formula & space group & functional & result \\
\hline
Rb₂K₂ZnSb₂ & #166 & r²SCAN+rVV10 & field gradient Vzz (Sb) 11.1 ×10²¹ V/m²; field gradient's asymmetry (Sb) 0.00; quadrupole coupling size (Sb) 146 MHz; highest NQR line (Sb) 43.7 MHz \\
MgSn(AsO₄)₂ & #12 & DFT (r2SCAN) & electrons per atom (filled shells, Sn 5s) 0.6; band centre from the valence band top (filled shells, Sn 5s) -7.77 eV; electrons per atom (filled shells, Sn 5p) 0.9; band centre from the valence band top (filled shells, Sn 5p) -5.28 eV; electrons per atom (filled shells, As 4s) 0.5; band centre from the valence band top (filled shells, As 4s) -9.04 eV \\
PdGe₁₃Si₁₇P & #1 & DFT (r2SCAN) & mean Bader charge (Pd) -0.74 e; mean Bader charge (Ge) -0.15 e; mean Bader charge (Si) 0.21 e; mean Bader charge (P) -0.87 e \\
Th2IrI2 & C2/m & r²SCAN+rVV10 & computed band gap with spin-orbit coupling 0.00 eV \\